DFT results

Formula	Space group	Case	Theory	Remark	Result
monoclinic zirconium dioxide	-	germanium dopant on a zirconium site next to a tantalum dopant on a zirconium site, in the q = -1 charge state	r²SCAN	such values missed their lab check	initial-state chemical shift of the oxygen 1s binding energy for one atom 3.0 Å from the centre of the defect, referenced to the perfect lattice 0.13 eV; initial-state chemical shift of the oxygen 1s binding energy for one atom 3.3 Å from the centre of the defect, referenced to the perfect lattice -0.64 eV; initial-state chemical shift of the oxygen 1s binding energy for one atom 3.4 Å from the centre of the defect, referenced to the perfect lattice -0.48 eV; initial-state chemical shift of the oxygen 1s binding energy for one atom 3.6 Å from the centre of the defect, referenced to the perfect lattice -0.11 eV; oxygen 1s initial-state core-level shift (CLS) in binding energy with respect to the pristine crystal, for the one atom with the lower value among 2 inequivalent types 3.7 Å from the center of the defect -0.06 eV; O 1s BE shift vs. defect-free bulk in the initial-state approximation (single atom 3.7 Å from the defect centre, higher-valued of 2 environments at this distance) 0.16 eV
monoclinic hafnia	-	aluminum dopant on a hafnium site next to a zirconium dopant on a hafnium site, in the q = -1 charge state	r²SCAN	such values missed their lab check	initial-state chemical shift of the oxygen 1s binding energy for one atom 0.7 Å from the centre of the defect, referenced to the perfect lattice -0.39 eV; initial-state chemical shift of the oxygen 1s binding energy for one atom 2.2 Å from the centre of the defect, referenced to the perfect lattice -0.41 eV; oxygen 1s initial-state core-level shift (CLS) in binding energy with respect to the pristine crystal, for the one atom with the lower value among 2 inequivalent types 2.4 Å from the center of the defect -0.45 eV; O 1s BE shift vs. defect-free bulk in the initial-state approximation (single atom 2.4 Å from the defect centre, higher-valued of 2 environments at this distance) -0.14 eV; initial-state chemical shift of the oxygen 1s binding energy for one atom 2.9 Å from the centre of the defect, referenced to the perfect lattice -0.11 eV; initial-state contribution to the O 1s XPS binding-energy shift from the pristine crystal, averaged over 2 atoms 3.0 Å from the defect centre -0.14 eV
HZO	Pc	tantalum dopant on a hafnium site next to an yttrium dopant on a hafnium site, 0 charge state, polar o-phase, Hf and Zr ordered on alternate (001) planes	r²SCAN	such values missed their lab check	initial-state chemical shift of the oxygen 1s binding energy for one atom 0.9 Å from the centre of the defect, referenced to the perfect lattice 0.47 eV; initial-state chemical shift of the oxygen 1s binding energy for one atom 2.1 Å from the centre of the defect, referenced to the perfect lattice -0.22 eV; initial-state chemical shift of the oxygen 1s binding energy for one atom 2.4 Å from the centre of the defect, referenced to the perfect lattice -0.31 eV; initial-state chemical shift of the oxygen 1s binding energy for one atom 2.5 Å from the centre of the defect, referenced to the perfect lattice 0.29 eV; oxygen 1s initial-state core-level shift (CLS) in binding energy with respect to the pristine crystal, for the one atom with the lower value among 2 inequivalent types 2.6 Å from the center of the defect 0.09 eV; O 1s BE shift vs. defect-free bulk in the initial-state approximation (single atom 2.6 Å from the defect centre, higher-valued of 2 environments at this distance) 0.33 eV
A-type lanthana	-	vanadium dopant on a lanthanum site, in the q = +2 charge state	r²SCAN	such values missed their lab check	mean O 1s BE shift vs. defect-free bulk in the initial-state approximation (3 atoms 1.7 Å from the defect centre, lower-valued of 2 groups at this distance) 1.91 eV; O 1s BE shift vs. defect-free bulk in the initial-state approximation (single atom 1.7 Å from the defect centre, higher-valued of 2 environments at this distance) 2.17 eV; initial-state contribution to the O 1s XPS binding-energy shift from the pristine crystal, averaged over 3 atoms 3.6 Å from the defect centre -0.17 eV
corundum (aluminum oxide)	-	carbon dopant on an aluminum site next to a calcium dopant on an aluminum site, in the q = -2 charge state	r²SCAN	such values missed their lab check	initial-state chemical shift of the oxygen 1s binding energy for one atom 0.9 Å from the centre of the defect, referenced to the perfect lattice 0.85 eV; initial-state chemical shift of the oxygen 1s binding energy for one atom 2.1 Å from the centre of the defect, referenced to the perfect lattice -1.60 eV; initial-state chemical shift of the oxygen 1s binding energy for one atom 2.3 Å from the centre of the defect, referenced to the perfect lattice 1.15 eV; oxygen 1s initial-state core-level shift (CLS) in binding energy with respect to the pristine crystal, for the one atom with the lower value among 2 inequivalent types 2.5 Å from the center of the defect -1.78 eV; O 1s BE shift vs. defect-free bulk in the initial-state approximation (single atom 2.5 Å from the defect centre, higher-valued of 2 environments at this distance) -1.47 eV; initial-state chemical shift of the oxygen 1s binding energy for one atom 2.8 Å from the centre of the defect, referenced to the perfect lattice -1.67 eV
zircon (ZrSiO4)	-	aluminum dopant on a silicon site next to a fluorine dopant on an oxygen site, in the q = 0 charge state	r²SCAN	such values missed their lab check	initial-state chemical shift of the oxygen 1s binding energy for one atom 2.0 Å from the centre of the defect, referenced to the perfect lattice -0.41 eV; initial-state contribution to the O 1s XPS binding-energy shift from the pristine crystal, averaged over 2 atoms 2.2 Å from the defect centre -0.62 eV; initial-state contribution to the O 1s XPS binding-energy shift from the pristine crystal, averaged over 2 atoms 3.0 Å from the defect centre 0.06 eV; initial-state contribution to the O 1s XPS binding-energy shift from the pristine crystal, averaged over 2 atoms 3.1 Å from the defect centre 0.09 eV; initial-state chemical shift of the oxygen 1s binding energy for one atom 3.3 Å from the centre of the defect, referenced to the perfect lattice 0.03 eV; initial-state contribution to the O 1s XPS binding-energy shift from the pristine crystal, averaged over 2 atoms 3.7 Å from the defect centre 0.07 eV
rhombohedral LaAlO3	R-3c	N on O's site next to a vacancy of La, charge +2	r²SCAN	such values missed their lab check	initial-state chemical shift of the oxygen 1s binding energy for one atom 1.9 Å from the centre of the defect, referenced to the perfect lattice 4.49 eV; initial-state chemical shift of the oxygen 1s binding energy for one atom 2.3 Å from the centre of the defect, referenced to the perfect lattice 4.59 eV; oxygen 1s initial-state core-level shift (CLS) in binding energy with respect to the pristine crystal, for the one atom with the lower value among 2 inequivalent types 2.5 Å from the center of the defect 0.21 eV; O 1s BE shift vs. defect-free bulk in the initial-state approximation (single atom 2.5 Å from the defect centre, higher-valued of 2 environments at this distance) 0.39 eV; initial-state chemical shift of the oxygen 1s binding energy for one atom 2.8 Å from the centre of the defect, referenced to the perfect lattice 0.23 eV; initial-state chemical shift of the oxygen 1s binding energy for one atom 3.2 Å from the centre of the defect, referenced to the perfect lattice 0.13 eV
cubic Y2O3	Ia-3	Zr on Y's site next to a vacancy of O, charge -1, on the Y site with 6 O at 2.25 to 2.33 Å	r²SCAN	such values missed their lab check; the ground state's spin is unsure	initial-state chemical shift of the oxygen 1s binding energy for one atom 2.2 Å from the centre of the defect, referenced to the perfect lattice 0.09 eV; initial-state chemical shift of the oxygen 1s binding energy for one atom 2.3 Å from the centre of the defect, referenced to the perfect lattice -0.15 eV; initial-state chemical shift of the oxygen 1s binding energy for one atom 2.5 Å from the centre of the defect, referenced to the perfect lattice -0.03 eV; initial-state chemical shift of the oxygen 1s binding energy for one atom 2.6 Å from the centre of the defect, referenced to the perfect lattice 0.07 eV; initial-state chemical shift of the oxygen 1s binding energy for one atom 3.1 Å from the centre of the defect, referenced to the perfect lattice -0.07 eV; initial-state chemical shift of the oxygen 1s binding energy for one atom 3.4 Å from the centre of the defect, referenced to the perfect lattice -0.11 eV
beta-gallium(III) oxide	-	palladium dopant on a gallium site, charge state +1, at the Ga site coordinated by 6 O at 1.94–2.07 Å	r²SCAN	such values missed their lab check	oxygen 1s initial-state core-level shift (CLS) in binding energy with respect to the pristine crystal, for the one atom with the lower value among 2 inequivalent types 2.0 Å from the center of the defect 0.88 eV; initial-state O 1s core-level binding energy shift relative to the pristine crystal, averaged over 5 atoms at 2.0 Å from the defect center (higher value of 2 inequivalent site types at that distance) 1.14 eV; initial-state chemical shift of the oxygen 1s binding energy for one atom 3.4 Å from the centre of the defect, referenced to the perfect lattice 0.42 eV